Calculated properties

When rhombohedral Co<sub>4</sub>CuGe<sub>5</sub>Nb<sub>3</sub>Ti<sub>2</sub> (space group #160) is calculated with r2SCAN, the net magnetic moment μ is 0.0 μB per atom. When monoclinic HfN<sub>4</sub>TiZn<sub>2</sub> (space group #6) is calculated with r2SCAN, the net magnetic moment μ is 0.0 μB per atom. When CuNi4O5 (space group C2/m) is calculated with r²SCAN+U+rVV10, the net magnetic moment μ is 0.0 μB per atom. We ran HSE06 on triclinic GaSi<sub>7</sub>Te<sub>12</sub>Tl (space group #1) and found that its net magnetic moment μ is 0.0 μB per atom. When AgScS2 (space group Pnma) is calculated with r²SCANh, the net magnetic moment μ is 0.0 μB per atom. When orthorhombic AlO<sub>5</sub>SiTi (space group #62) is calculated with r²SCAN+U, the net magnetic moment μ is 0.0 μB per atom. We ran revTPSS on rhombohedral S<sub>4</sub>Sc<sub>6</sub>Se<sub>3</sub> (space group #146) and found that its net magnetic moment μ is 0.0 μB per atom. When CaAg2Si2 (space group Pmma) is calculated with r2SCAN, the net magnetic moment μ is 0.0 μB per atom.